First-principles data

According to EAM (force field), FeCoPtAu5 (Pmm2) has a bulk modulus of 184 GPa.

According to PBEsol, TiAu2Zn (P4/mmm) has a bulk modulus of 141 GPa.

At the PET-OMat-S (machine-learned potential) level, MgCoPt2B (P4/mmm) (on the lattice of MgCoNi2B) shows a bulk modulus of 380 GPa.

According to r2SCAN, Ta3Pd (Pm-3n) has a bulk modulus of 219 GPa.